Task: estimate the r²SCAN+D3(BJ) result for SbGaSe$_2$Te (C2/m) (+3% (100) biaxial strain).
Answer: ⟨σ$_∥$⟩ (tension positive) 2.503 GPa

Q: What does r²SCAN give for PdAu$_2$In$_3$ (Cmmm) (-2% (100) biaxial strain)?
A: The ⟨σ$_∥$⟩ (tension positive) is -2.379 GPa.

Q: What does MACE-MPA-0 (machine-learned potential) give for ordered Sn$_{0.25}$Si$_{0.75}$O$_2$ (C2) (-1.5% (001) biaxial strain)?
A: The ⟨σ$_∥$⟩ (tension positive) is -0.489 GPa.

Q: What does PBEsol give for In$_2$GaSb$_3$ (P3m1) ((0001)-plane biaxial strain: +3%, cell clamped out of plane)?
A: The ⟨σ$_∥$⟩ (tension positive) is 2.774 GPa.

Q: What does PBEsol give for ordered Hf$_{0.5}$Ti$_{0.5}$O$_2$ (Pmn2$_1$) (+2.25% (001) biaxial strain)?
A: The ⟨σ$_∥$⟩ (tension positive) is 2.314 GPa.

Q: What does PBE give for Pt$_3$GeSi (Cmcm) (-2% (001) biaxial strain)?
A: The ⟨σ$_∥$⟩ (tension positive) is -3.308 GPa.

Q: What does PBE give for ordered Sn$_{0.6}$Ge$_{0.2}$Si$_{0.2}$ (R3m) (-3% (0001) biaxial strain)?
A: The ⟨σ$_∥$⟩ (tension positive) is -3.197 GPa.

Task: estimate the PBEsol result for ordered W$_{0.75}$Mo$_{0.25}$O$_3$ (Pmm2) (-1.6% (001) biaxial strain).
Answer: ⟨σ$_∥$⟩ (tension positive) -6.719 GPa

Q: What does PBEsol give for ordered Ba₀.₅Sr₀.₅HfO₃ (P4/mmm) (-0.75% equibiaxial strain in (001))?
A: The ⟨σ$_∥$⟩ (tension positive) is -3.199 GPa.

Q: What does PBE give for Ba2ZrPbO6 (P4/mmm) (+3% biaxial strain in the (001) plane)?
A: The ⟨σ$_∥$⟩ (tension positive) is 6.993 GPa.

Q: What does PBEsol give for Sr$_2$HfTiO$_6$ (Fm$\bar{3}$m) (-2% (001) biaxial strain)?
A: The ⟨σ$_∥$⟩ (tension positive) is -8.898 GPa.

Q: What does PBEsol give for AuSn$_2$Sb$_2$ (Aea2) (+1% (001) biaxial strain)?
A: The ⟨σ$_∥$⟩ (tension positive) is 0.742 GPa.

Q: What does PBEsol give for SrBaTi$_2$O$_6$ (P4/mmm) (-2% (001) biaxial strain)?
A: The ⟨σ$_∥$⟩ (tension positive) is -8.330 GPa.

Task: estimate the PBEsol result for SrCuSb (P6$_3$/mmc) ((0001)-plane biaxial strain: +3%, cell clamped out of plane) (remark: doubtful).
Answer: ⟨σ$_∥$⟩ (tension positive) 4.461 GPa

Q: What does PBEsol give for Ba2Cu2PSb (P-6m2) (+1% biaxial strain in the (0001) plane)?
A: The ⟨σ$_∥$⟩ (tension positive) is 1.067 GPa.

Q: What does PBEsol give for CrMoN$_2$ (Cm) (-1.2% (100) biaxial strain)?
A: The ⟨σ$_∥$⟩ (tension positive) is -8.859 GPa.